First-principles data

Si0.5Ge0.5(100)-(2×1), with one H on each dimer atom, surface Ge atom (bonded to H and 2 Ge, and to S of the adsorbate; 0.1 Å above the adsorbate-free surface's top heavy atom) beside adsorbed atomic S, coverage 0.82 per nm²
functional: HSE06 ΔSCF on r2SCAN+rVV10 geometries
remark: its lab check passed, but had no case like this; one random arrangement of the alloy; a 3p hole stands in for the 3d one; a bond of the surface opens
core-level Ge 3d5/2 binding energy (from the vacuum level of the adsorbate-free surface, calibrated to one measured line): 34.39 eV
core-level Ge 3d5/2 binding-energy shift (relative to the substrate's own line): 0.71 eV

Ge(100)-(2×1), with one H on each dimer atom, surface Ge atom (bonded to H and 2 Ge, and to O of the adsorbate; level with the adsorbate-free surface's top heavy atom) beside reacted MoO2Cl2 (inserted into a surface Ge-Ge bond), coverage 0.78 per nm²
functional: PBEsol ΔSCF on r2SCAN+rVV10 geometries
remark: its lab check passed, but had no case like this; a 3p hole stands in for the 3d one; other products may be lower
core-level Ge 3d5/2 binding energy (from the vacuum level of the adsorbate-free surface, calibrated to one measured line): 34.63 eV
core-level Ge 3d5/2 binding-energy shift (relative to the substrate's own line): 0.93 eV